According to PBEsol+D3(BJ), a Te_{I} center in tetragonal Cs2CaCl2I2 [No. 139] (on 1 of 10 sublattice sites) (remark: doubtful: it includes the strain energy of another functional's geometry) has a substitutional energy of 3.34 eV. According to r²SCAN+D3(BJ), a P_{N} center (site 2 of 2) in trigonal Hf2Ti3N4 [No. 164] (on 1 of 16 sublattice sites) has a substitutional energy of 3.64 eV. According to HSE06, a Co_{Cu} center in tetragonal YCuBC [No. 129] (on 1 of 8 sublattice sites) (remark: doubtful: a missing or small moment may come from starting with too little spin, or none) has a substitutional energy of 0.16 eV. At the r²SCAN+SOC level, a Ga_{Ge} center (site 1 of 2) in tetragonal Y8AuGe5 [No. 82] (on 1 of 10 sublattice sites) (remark: doubtful: it includes the strain energy of another functional's geometry) shows a substitutional energy of 1.14 eV. At the PBEsol level, Cu substituting for Pt (site 2 of 3) in Pt5Al [C2/m] (1 in 30) shows a substitutional energy of 0.05 eV. According to r²SCAN, a Cd_{Ga} center (next to 2 As and 2 P) in monoclinic Ga3Al4PAs6 [No. 8] (on 1 of 6 sublattice sites) has a substitutional energy of 1.36 eV. At the SCAN+rVV10 level, Tl substituting for In in PdZnIn4 [P4/mmm] (1 in 16) (remark: doubtful: it includes the strain energy of another functional's geometry) shows a substitutional energy of 0.58 eV. At the LDA level, a W_{Pt} center in NiAs-type PtSn (on 1 of 16 sublattice sites) (remark: doubtful: it includes the strain energy of another functional's geometry) shows a substitutional energy of 3.25 eV.